We ran PBEsol on HSE06 geometries on Ge on Si's site next to N on O's site in α-quartz SiO2 [P3221] (charge 0, spin 1/2, about C1 symmetry, nucleus: O with 1 Si at 1.61 Å and 1 Ge at 1.73 Å, 2.84 Å from the atom with the most spin) and found that its isotropic ¹⁷O hyperfine coupling a is -7.29 MHz, its axial ¹⁷O hyperfine coupling b (A∥ = a + 2b) is -4.99 MHz, its quadrupole coupling eQVzz/h of ¹⁷O is -6.16 MHz and its net spin on the atom (in its Voronoi cell) is 0.028 electrons.
We ran r2SCAN with semicore states on a Ga atom (bonded to 4 O at 1.83 to 1.89 Å) (the higher in coupling of 2 such) in amorphous Ga2O3 (defect-free, quenched sample 3) (remark: such values missed their lab check; a learned potential made the glass) and found that its quadrupole coupling C_Q of ⁷¹Ga is -13.0 MHz.
We ran r2SCAN+rVV10 on atomic N adsorbed on bare θ-TaN(0001), ending in Ta (coverage 1.12 per nm²) (remark: the surface is metastable, as it has a lower form) and found that its shortest bond from adsorbate N to surface Ta is 2.01 Å.
When an O atom (bonded to 1 In, 1 Ga and 2 Zn; 3.69 Å from the defect) at an O vacancy holding two H (charge 0; as two H on metals; the missing O was bonded to 2 In and 2 Ga; nearest metals Ga at 1.8 Å, In at 2.1 Å, Ga at 2.4 Å, In at 2.5 Å and In at 3.6 Å) in amorphous InGaZnO4 (cooled at 270 K/ps) is calculated with DFT-r2SCAN (remark: not checked against measurements; a learned potential made the glass; with the core hole its sign may differ), the initial-state O 1s binding-energy shift (relative to its element's mean in the defect-free film) is 0.60 eV and the initial-state O 1s binding-energy shift (relative to the same atom without the defect) is 0.22 eV.